Simulation summary

| formula | space group | case | method | result |
|---|---|---|---|---|
| RuAl | Pm-3m, No. 221 | B interstitial migration, highest-energy TS for 3D migration, B coordination: 4 Ru + 1 Al | r2SCAN | shortest B-Ru distance 1.84 Å; shortest B-Al distance 1.92 Å; distance of B from the nearest ideal Al site 1.23 Å; length of B's hop 2.11 Å |
| Ru | P63/mmc, No. 194 | B_i, B at its preferred site, with 6 Ru in its coordination shell | r2SCAN | shortest B-Ru distance 2.02 Å; distance of B from the nearest ideal Ru site 1.89 Å |